Calculated properties

r2SCAN+rVV10 run on bare Ru(0001) slab, reaction HfCl4 → HfCl3* + Cl* at a full inhibitor layer of 1,2,4-triazole (bound by triazole → C2H3N3*; 3.8 per nm²), in-plane cell area 1.57 nm² (remark: not checked against measurements; the inhibitors move aside, over an unknown barrier) finished: reaction energy from the separated reactants to the adsorbed products = -2.39 eV
rev-vdW-DF2//r2SCAN+rVV10 run on bare Mo(110) slab, reaction Mo(NtBu)2(NMe2)2 → Mo(NtBu)2(NMe2)* + NMe2* (Mo(NtBu)2(NMe2)2 = bis(tert-butylimido)bis(dimethylamido)molybdenum) at a full inhibitor layer of pyridine (bound by pyridine → C5H4N* + ½ H2; 4.6 per nm²), less one molecule per cell,, in-plane cell area 1.54 nm² (remark: not checked against measurements) finished: reaction energy from the separated reactants to the adsorbed products = 0.08 eV
HSE06-D3(BJ)//r2SCAN+rVV10 run on amorphous SiO2 surface bearing 4.1 OH groups per nm², reaction O-H* + MoO2Cl2 → O-MoO2Cl* + HCl at a full inhibitor layer of butylphosphonic acid (bound by BuPO3H2 + OH* → PC4H10O3* + H2O; 3.4 per nm²), in-plane cell area 1.45 nm² (remark: not checked against measurements; one patch of a glass that a learned potential made; the slab has a lower form) finished: reaction energy from the separated reactants to the adsorbed products = 0.87 eV